Task: estimate the r2SCAN result for SnCd3SSe3 in #160 (at p = 0.5 GPa).
Answer: frequency of the lowest Γ-point optical mode (negative values denote imaginary frequencies) 48.83 cm^-1

Task: estimate the r2SCAN+D3(BJ) result for VBiO5 in C2/c.
Answer: frequency of the lowest Γ-point optical mode (negative values denote imaginary frequencies) 32.73 cm^-1, average ε∞ 4.620 and static refractive index n(0) averaged over directions 2.150

Q: What does HSE06 give for NbRuBi in #216?
A: The frequency of the lowest Γ-point optical mode (negative values denote imaginary frequencies) is 167.0 cm^-1.

Q: What does PBEsol give for ZrTi2B6 in #166 (at the lattice parameters of Ti2GaB6)?
A: The frequency of the lowest Γ-point optical mode (negative values denote imaginary frequencies) is 304.3 cm^-1.

Task: estimate the HSE06 result for BaLaS2F in #129 (+0.5% biaxial strain parallel to (100)).
Answer: frequency of the lowest Γ-point optical mode (negative values denote imaginary frequencies) 14.59 cm^-1

Q: What does CHGNet 0.3.0 (machine-learned potential) give for In3AlAs3Sb in #25 (at p = 1 GPa) (remark: doubtful: it relaxed to a cell whose proportions differ from the given one's by over 8%)?
A: The frequency of the lowest Γ-point optical mode (negative values denote imaginary frequencies) is 13.15 cm^-1.

Q: What does PBEsol give for zinc silicon nitride in #122 (-1% biaxial strain parallel to (110))?
A: The frequency of the lowest Γ-point optical mode (negative values denote imaginary frequencies) is 178.6 cm^-1, the average ε∞ is 5.242 and the static refractive index n(0) averaged over directions is 2.289.
Measurements on ZnSiN2 (Pna21) find a refractive index of 2.18 (film, at 676.4 nm, in the basal plane, TM guided mode, assumed to be n_y).

Task: estimate the r2SCAN result for CaAlNO in #26.
Answer: frequency of the lowest Γ-point optical mode (negative values denote imaginary frequencies) 131.3 cm^-1, average ε∞ 3.927 and static refractive index n(0) averaged over directions 1.982